Formula & Space group & System & Method & Result \\
\hline
ScI$_3$ & R$\bar{3}$ & two-dimensional structure, 4L & rVV10 & cleavage energy 0.29 J/m2 \\
BiLa$_4$As$_2$Te & P2/m & neutral arsenic vacancy (site 1 of 2), 32 atoms per supercell & BEEF-vdW & density of states within about 0.4 eV of the Fermi level 0.507 states/eV per atom \\
K$_2$TeS$_3$ & P2$_1$/c & antimony atom occupying a tellurium lattice site, on 1 of 4 sublattice sites & r²SCAN & net spin moment of the cell 1.002 μB; largest spin moment on one atom 0.160 μB \\
Pt$_2$CoFe$_2$Mn(110) & P4mm & 3.7 Å thick film & GGA-PBEsol & surface energy 2.48 J/m2 \\
AlAg$_2$Mn$_2$S$_6$ & C2/m & - & HSE & density of states within about 0.4 eV of the Fermi level 0.141 states/eV per atom; spin polarisation near the Fermi level 99.86 %; largest spin moment on one atom 3.533 μB \\
PtNiCu3 & Imm2 & (010) surface, 7.0 Å film & r²SCAN & computed band gap 0.00 eV \\
Zr5Sc3Si & Fmm2 & - & MACE-MPA-0 (machine-learned potential) & transverse speed of sound in a polycrystal 2.609 km/s; elastic Debye temperature 312.0 K \\
InV$_4$Nb & F$\bar{4}$3m & neutral antisite niobium on the indium sublattice, 24 atoms per supercell & r²SCAN & density of states within about 0.4 eV of the Fermi level 1.115 states/eV per atom \\